Formula & Theory & Remark & lg(k$_f$/s⁻¹) at 200 °C, site-normalised, unit coverages & lg(k$_f$/s⁻¹) at 300 °C, site-normalised, unit coverages & lg(k$_f$/s⁻¹) at 400 °C, site-normalised, unit coverages \\
\hline
reaction Ta((CH3)3CN)(N(CH3)2)2(NH2)* + H* → Ta((CH3)3CN)(N(CH3)2)(NH2)* + HN(CH3)2* on N-terminated ε-TaN(10-11) & harmonic transition-state theory on r2SCAN+rVV10//rev-vdW-DF2 & the same calculation in rev-vdW-DF2 missed its lab check on barriers; a lower minimum lies just before the saddle & -3.2 & 0.0 & 2.3 \\